First-principles data

- sapphire (Al₂O₃), Co interstitial defect, q = -1: DFT (r2SCAN) (remark: such values missed their lab check, which had only other elements) initial-state Al 2p BE shift vs. pristine bulk (one atom, 2.1 Å from defect center) -1.42 eV, initial-state Al 2p BE shift vs. pristine bulk (one atom, 2.2 Å from defect center) -0.75 eV, initial-state ΔEB(Al 2p), defective minus perfect crystal, for a single atom 2.3 Å from the defect centre (lower signed value of 2 site types there) -0.73 eV, Al 2p BE(defective) − BE(pristine), initial state only, single atom, higher-valued of 2 kinds of site at 2.3 Å from the defect centre -0.62 eV, initial-state Al 2p BE shift vs. pristine bulk (one atom, 2.5 Å from defect center) -0.29 eV, initial-state Al 2p BE shift vs. pristine bulk (one atom, 2.9 Å from defect center) -0.48 eV
- rhombohedral perovskite LaAlO₃, Ca substitutional on La, q = -1: DFT (r2SCAN) (remark: such values missed their lab check, which had only other elements) initial-state Al 2p BE shift vs. the perfect crystal (avg. of 4 atoms, 3.3 Å from defect center) -0.13 eV
- wurtzite AlN (P63mc), Zr on Al's site next to a vacancy of N, charge -2: DFT (r2SCAN) (remark: such values missed their lab check, which had only other elements) initial-state Al 2p BE shift vs. pristine bulk (one atom, 2.1 Å from defect center) -1.41 eV, initial-state Al 2p BE shift vs. the perfect crystal (avg. of 2 atoms, 2.2 Å from defect center) -1.46 eV, initial-state Al 2p BE shift vs. pristine bulk (one atom, 2.8 Å from defect center) -1.09 eV, initial-state ΔEB(Al 2p), defective minus perfect crystal, for a single atom 3.3 Å from the defect centre (lower signed value of 2 site types there) -0.97 eV, aluminum 2p initial-state chemical shift in binding energy, referenced to the perfect lattice and averaged over the 2 atoms in the higher-valued of 2 distinct sets lying 3.3 Å from the centre of the defect -0.86 eV